{"compound": "C", "space_group": "Fd-3m", "system": "substitutional Cu dopant, charge 0, spin 3/2, about Td symmetry, nucleus: C with 4 C at 1.50 to 1.55 Å, 2.56 Å from the atom with the most spin, mean of 12 alike", "method": "DFT-HSE06", "carbon-13 contact hyperfine coupling [MHz]": -3.66, "axial component b of the carbon-13 hyperfine tensor (A∥ = a + 2b) [MHz]": 0.87, "integrated spin magnetization in the atom's Voronoi volume [electrons]": 0.009, "PAW-sphere s spin population of the atom [electrons]": -0.002, "local p-channel spin population (PAW-sphere projection) [electrons]": -0.002}
{"compound": "4H-SiC", "system": "C self-interstitial paired with a N interstitial defect, 4H polytype, charge 0, spin 1/2, about C1 symmetry, nucleus: C with 1 C at 1.43 Å and 3 Si at 1.85 to 1.90 Å, 1.43 Å from the atom with the most spin", "method": "r²SCAN on HSE06 geometries", "remark": "this charge is never the stable one; in a test radical the isotropic part was over 25% off the all-electron value", "carbon-13 contact hyperfine coupling [MHz]": -6.80, "axial component b of the carbon-13 hyperfine tensor (A∥ = a + 2b) [MHz]": 6.35}
{"compound": "sapphire (Al₂O₃)", "system": "C dopant on an O site paired with a N dopant on an O site, charge +1, spin 1, about C1 symmetry, nucleus: C with 1 N at 1.37 Å and 3 Al at 2.02 to 2.14 Å, part of the defect and with the most spin", "method": "DD-PBE0 on HSE06 geometries", "remark": "the ground state is unsure", "carbon-13 contact hyperfine coupling [MHz]": 29.0, "axial component b of the carbon-13 hyperfine tensor (A∥ = a + 2b) [MHz]": -27.9, "integrated spin magnetization in the atom's Voronoi volume [electrons]": 1.051}
{"compound": "alpha-quartz SiO2", "space_group": "P3221", "system": "C on Si's site next to Sn on Si's site, charge +1, spin 1/2, about C1 symmetry, nucleus: C with 3 O at 1.26 to 1.29 Å, part of the defect, 2.53 Å from the atom with the most spin", "method": "PBEsol on HSE06 geometries", "carbon-13 contact hyperfine coupling [MHz]": -0.08, "axial component b of the carbon-13 hyperfine tensor (A∥ = a + 2b) [MHz]": 0.87, "integrated spin magnetization in the atom's Voronoi volume [electrons]": -0.001}
{"compound": "AlN", "system": "C dopant on a N site paired with a H interstitial defect, charge +1, spin 1/2, about Cs symmetry, nucleus: C with 1 H at 1.10 Å and 4 Al at 2.00 to 2.22 Å, part of the defect and with the most spin", "method": "DFT-HSE06", "carbon-13 contact hyperfine coupling [MHz]": 39.6, "axial component b of the carbon-13 hyperfine tensor (A∥ = a + 2b) [MHz]": 55.3, "integrated spin magnetization in the atom's Voronoi volume [electrons]": 0.558, "PAW-sphere s spin population of the atom [electrons]": 0.016, "local p-channel spin population (PAW-sphere projection) [electrons]": 0.308}
{"compound": "Si", "system": "substitutional C dopant paired with a substitutional Pt dopant, charge -1, spin 1/2, about Cs symmetry, nucleus: C with 3 Si at 1.93 Å and 1 Pt at 2.19 Å, part of the defect, 2.19 Å from the atom with the most spin", "method": "DD-PBE0 on HSE06 geometries", "carbon-13 contact hyperfine coupling [MHz]": -4.48, "axial component b of the carbon-13 hyperfine tensor (A∥ = a + 2b) [MHz]": 2.12, "integrated spin magnetization in the atom's Voronoi volume [electrons]": 0.023}
{"compound": "monoclinic HfO2", "space_group": "P21/c", "system": "interstitial C, charge +1, spin 1/2, about C1 symmetry, nucleus: C with 2 O at 1.41 to 1.42 Å and 2 Hf at 2.32 to 2.39 Å, part of the defect and with the most spin", "method": "r²SCAN on HSE06 geometries", "remark": "in a test radical the isotropic part was over 25% off the all-electron value", "carbon-13 contact hyperfine coupling [MHz]": 188, "axial component b of the carbon-13 hyperfine tensor (A∥ = a + 2b) [MHz]": 70.2}
{"compound": "sinoite (Si₂N₂O)", "system": "C dopant on a N site paired with a C dopant on a N site, charge +1, spin 1/2, about C1 symmetry, nucleus: C with 3 Si at 1.84 to 1.86 Å, part of the defect, 2.68 Å from the atom with the most spin", "method": "DD-PBE0 on HSE06 geometries", "remark": "this charge is never the stable one", "carbon-13 contact hyperfine coupling [MHz]": 9.12, "axial component b of the carbon-13 hyperfine tensor (A∥ = a + 2b) [MHz]": 14.4, "integrated spin magnetization in the atom's Voronoi volume [electrons]": 0.161}
{"compound": "beta-Si3N4", "space_group": "P63/m", "system": "C on N's site next to C on Si's site, charge 0, spin 1/2, on the N site with 3 Si at a mean 1.73 Å, about Cs symmetry, nucleus: C with 3 N at 1.53 to 1.54 Å and 1 C at 1.55 Å, part of the defect, 1.55 Å from the atom with the most spin", "method": "DD-PBE0 on HSE06 geometries", "carbon-13 contact hyperfine coupling [MHz]": -32.3, "axial component b of the carbon-13 hyperfine tensor (A∥ = a + 2b) [MHz]": 0.52, "integrated spin magnetization in the atom's Voronoi volume [electrons]": -0.007}
{"compound": "HfZrO4", "space_group": "Pc", "system": "C on O's site, polar orthorhombic phase, Hf and Zr in alternate (001) planes, charge -1, spin 1/2, on the O site with 2 Hf and 2 Zr at a mean 2.19 Å, about C1 symmetry, nucleus: C with 2 Hf at 2.14 to 2.23 Å and 2 Zr at 2.19 to 2.21 Å, part of the defect and with the most spin", "method": "DD-PBE0 on HSE06 geometries", "remark": "this charge is never the stable one", "carbon-13 contact hyperfine coupling [MHz]": 27.2, "axial component b of the carbon-13 hyperfine tensor (A∥ = a + 2b) [MHz]": 57.8, "integrated spin magnetization in the atom's Voronoi volume [electrons]": 0.662}